| Compound | Symmetry | Case | Theory | Remark | Result |
|---|---|---|---|---|---|
| Nb1 O5 Ta1(010) | P21/m, no. 11 | slab thickness = 3.8 Å | HSE06@PBE | - | electron affinity 3.2 eV |
| O3 Se1 Zn1 | Pnma, no. 62 | Ag incorporated on the Zn sublattice, 1/8 substitution | HSE | - | theoretical widest gap near the Fermi level 3.365 eV; theoretical gap between filled and empty levels 1.561 eV; net spin moment of the cell 1 μB; largest spin moment on one atom 0.513 μB |
| Au2 In1 Mg3(101) | P4/mmm, no. 123 | slab thickness = 9.4 Å | HSE | - | work function 3.8 eV |
| TaNb3Mo4 | Pmmm | neutral Mo vacancy (next to 4 Nb and 4 Ta), 32-atom cell | SG4 | - | density of states within about 0.4 eV of the Fermi level 0.813 states/eV per atom |
| Mn8Si | I4/mmm | (110) surface, 5.2 Å film | GGA-PBEsol | doubtful | work function 4.9 eV |
| AuGaBrI3 | P1 | - | PET-OMat-S+D3(BJ) (machine-learned potential) | - | bulk modulus 12 GPa |
| Au2 In1 Sr1 | R-3m, no. 166 | - | r2SCAN-L | - | density of states within about 0.4 eV of the Fermi level 0.463 states/eV per atom |
| SrGaAlSe4 | P4/nbm | (100) surface, 15.3 Å film | HSE | - | electron affinity 3.7 eV |
| Ge5 Nb2 Si1 W1 | C2, no. 5 | - | r²SCAN | - | transverse speed of sound in a polycrystal 3.754 km/s; elastic Debye temperature 494.9 K |
| orthorhombic perovskite ScAlO3 | - | H incorporated on the O sublattice (site 1 of 2), 1/24 substitution | DD-RSH-CAM | - | theoretical widest gap near the Fermi level 5.763 eV; theoretical gap between filled and empty levels 2.336 eV; net spin moment of the cell 1 μB; largest spin moment on one atom 0.527 μB |
| Cu1 Ni1 Sr2 | - | (10-10) thin film, slab thickness of about 7 Å, indexed in the ordered cell, Cu atoms nearest the surface replaced with Co | GGA-PBEsol | - | work function 2.9 eV |
| Al2 Co1 | P4/mmm, no. 123 | neutral Co-site vacancy, periodic cell with 24 atoms | r2SCAN+rVV10 | - | density of states within about 0.4 eV of the Fermi level 0.415 states/eV per atom |
| Hf2 Mg1 Pt4 Zn1(10-10) | R-3m, no. 166 | slab thickness = 5.2 Å | GGA-PBEsol | - | work function 4.2 eV |
| Nb2 Rh3 Zn1 | P4/mmm, no. 123 | - | HSE | - | density of states within about 0.4 eV of the Fermi level 0.634 states/eV per atom |
| TaCoAl2 | P4/mmm | (110) surface, 10.0 Å film | GGA-PBEsol | doubtful | net magnetic moment 0.1 μB/atom |
| F6 Ni2 Sr1 | P-31m, no. 162 | - | r2SCAN+rVV10 | - | net magnetic moment 0.4 μB/atom |
| As1 Ir4 La2 P3 | P-4m2, no. 115 | - | vdW-DF3-opt1 | - | density of states within about 0.4 eV of the Fermi level 0.488 states/eV per atom |
| As2 Co1 O6(10-11) | P-31m, no. 162 | slab thickness = 9.1 Å | HSE | not the ground state | mean distance to the nearest neighbour 1.811 Å; distance between the film's outermost nuclei 8.222 Å; shortest distance between two atoms 1.683 Å |
| Ir3 Ni7(100) | C2/m, no. 12 | slab thickness = 12.6 Å | r²SCAN | - | work function 4.7 eV |
| Co2 Ni1 Pt6 | Fmmm, no. 69 | neutral Pt-site vacancy (next to 3 Co, 1 Ni and 8 Pt), 27-atom supercell, referenced to the pure elements | LDA | doubtful: it includes the strain energy of another functional's geometry | formation energy 2.2 eV |
| Au5 Ta1(10-10) | P-62m, no. 189 | slab thickness = 4.3 Å | r²SCAN | - | work function 5.2 eV |
| Ti2InAl | P4/mmm | (110) surface, 4.1 Å film | r²SCAN | - | density of states within about 0.2 eV of the Fermi level 2.049 states/eV per atom |
| Al4 As2 Ga1 Sb3 | Cm, no. 8 | - | r2SCAN+D3(BJ)-ATM | - | theoretical widest gap near the Fermi level 1.051 eV; theoretical gap between filled and empty levels 1.051 eV |
| Ru4CoAl5 | P4/mmm | (110) surface, 6.3 Å film | GGA-PBEsol | - | density of states within about 0.2 eV of the Fermi level 1.060 states/eV per atom; spin polarisation near the Fermi level -8.63 %; largest spin moment on one atom 0.589 μB |